Q: What does GFN1-xTB (tight binding) give for Ge5Si2C (P3m1) (+1.5% uniaxial strain along [11-20]) (remark: without LO-TO splitting)?
A: The ω_max(Γ) is 700 1/cm.

Task: estimate the HSE06 result for Ba2CaZn3O3S3 (R3) (-3% biaxial strain in the (0001) plane).
Answer: calculated minimum direct band gap 3.914 eV